DFT results

crystal & space group & system & functional & remark & result \\
\hline
RhPt$_{2}$Sn$_{4}$ & R-3m, No. 166 & (10-11)-oriented surface, 10.9 Å thick & mBEEF & doubtful & density of states within about 0.2 eV of the Fermi energy 0.429 states/eV per atom \\
AlNbCN & P3m1, No. 156 & (11-20)-oriented surface, 9.7 Å thick & DFT-PBEsol & - & density of states within about 0.2 eV of the Fermi energy 0.350 states/eV per atom \\
MgMn$_{2}$Rh$_{3}$ & P4/mmm, No. 123 & - & DFT (r2SCAN) & - & density of states within about 0.2 eV of the Fermi energy 0.903 states/eV per atom; electron spin polarization in an energy window around E$_{F}$ 61.55 %; largest local magnetic moment (spin contribution) 3.772 μB \\
Cu$_{2}$STe & P4mm, No. 99 & sheet, 3 ML & DFT (LDA) & - & density of states within about 0.2 eV of the Fermi energy 0.674 states/eV per atom \\
Pd2Ni2AgIn5 & P3m1 & - & hybrid DFT (HSE06) & - & density of states within about 0.2 eV of the Fermi energy 0.333 states/eV per atom \\
Co2NiAgAl4 & Cmmm & (100) surface, 15.1 Å film & hybrid DFT (HSE06) & - & density of states within about 0.2 eV of the Fermi energy 0.287 states/eV per atom \\
BaPdP & I4$_{1}$md, No. 109 & - & hybrid DFT (HSE06) & - & density of states within about 0.2 eV of the Fermi energy 0.471 states/eV per atom \\
MgLaAgIn & F-43m, No. 216 & (110)-oriented surface, 12.9 Å thick & hybrid DFT (HSE06) & - & density of states within about 0.2 eV of the Fermi energy 0.457 states/eV per atom \\